Computed values

Task: estimate the harmonic transition-state theory on rev-vdW-DF2 result for the decomposition of surface-bound O3 to surface-bound O2 and O on Rh(211) with 5.6 coadsorbed Cl atoms per nm² (1.07 nm² cell) (remark: this method missed its lab check on clean surfaces' barriers; an adsorbed state may be short-lived; no saddle, as the path falls straight to the products; may be too fast, as any rise to the separated fragments isn't counted; a reactant or product has no intact minimum).
Answer: log10 of the backward rate constant in site⁻¹ s⁻¹ at 300 °C and unit coverages 1.7

Task: estimate the HSE result for tantalum incorporated on the zirconium sublattice neighboring interstitial hydrogen in monoclinic zirconium(IV) oxide (P2_1/c) (charge +1, spin 1/2, about C1 symmetry, nucleus: Zr with 7 O at 2.05 to 2.25 Å, 3.4 Å from the atom with the most spin) (remark: hardly checked against measurements for such a metal; this charge is never the stable one; the isotropic part is numerically unsure by about 3 MHz; the isotropic part lacks core polarization).
Answer: isotropic component of the ⁹¹Zr hyperfine tensor -12.6 MHz

Q: What does r²SCAN give for an O atom (bonded to 3 In and 1 Zn; 3.13 Å from the defect) at an O vacancy with one H 2.7 Å away (charge -1; as H on metal; the missing O was bonded to 2 In and 1 Ga; the metals nearest to the vacant site are In at 1.5 Å, Ga at 1.7 Å, In at 2.9 Å, Zn at 3.2 Å and In at 3.3 Å) in amorphous In-Ga-Zn-O (In:Ga:Zn = 3:1:1) (remark: not checked against measurements; a learned potential made the glass; metals trap two of the electrons, and in HSE06 such forms are almost never as stable as charge +1; includes a lasting rearrangement of the glass; without the cell's charged background, about 0.2 eV higher per unit of positive charge; with the core hole its sign may differ)?
A: The initial-state O 1s binding energy relative to the average for oxygen in the defect-free film is 0.12 eV and the initial-state O 1s core-level binding energy shift relative to the same atom in the defect-free structure is 0.17 eV.

Task: estimate the RPBE result for an isolated Ta adatom at a close-packed step edge of V(110) (remark: the adatom is metastable, as it's lower once it enters or rearranges the surface).
Answer: adatom energy at the step bottom relative to the terrace -1.070 eV

Q: What does rev-vdW-DF2 give for CH3OH adsorbed on the (211) face of iridium with an existing adlayer of 1.6 acac/nm² (1.82 nm² cell, acac: acetylacetonate) (remark: the layer has a lower arrangement that the search missed; the search may have missed a lower arrangement of the layer)?
A: The d(O_ads–Ir_surf), shortest is 2.17 Å, the r(C–H) within the adsorbate is 1.10 Å, the r(C–O) within the adsorbate is 1.44 Å and the r(O–H) within the adsorbate is 1.01 Å.

Q: What does PBE0-D3(BJ)//ωB97X-D3(BJ) give for the reactant complex of the gas-phase ligand exchange Mo(CH2CHCH2)Cp(CO)2 + AlH(CH3)2 → MoHCp(CO)2 + Al(CH2CHCH2)(CH3)2 (singlet) (remark: not checked against measurements)?
A: The H(298 K) − ΣH(free reactants, 298 K) is -51.5 kJ/mol.

Task: estimate the LC-ωPBE-D3(BJ)/SMD//B3LYP-D4 with no outer waters result for the aqueous-phase ligand exchange [Pb(C2O4)(H2O)2] + C2O4²⁻ → [Pb(C2O4)2]²⁻ + 2 H2O (ligand, in any protonation state: oxalate) (remark: the same calculation in ωB97M-V/SMD missed its lab check; the method's mean absolute error on like measurements is 10.4 log units).
Answer: base-10 logarithm of the binding constant K at 25 °C 8.7

Q: What does HSE06 on r2SCAN geometries give for an In atom (bonded to 5 O; 3.49 Å from the defect) at an O vacancy with one H 2.8 Å away (charge -1; as H on metal; the missing O was bonded to 2 In and 1 Zn; the metals nearest to the vacant site are In at 1.8 Å, Zn at 1.9 Å, In at 2.5 Å, Zn at 2.7 Å and In at 3.6 Å) in amorphous In-Zn-O with In:Zn = 5:1 (remark: such values missed their lab check, which had only other elements; a learned potential made the glass; it may ionize in a larger cell; metals trap two of the electrons, and in HSE06 such forms are almost never as stable as charge +1)?
A: The ¹¹⁵In quadrupole coupling C_Q (eQV_zz/h) is -137 MHz.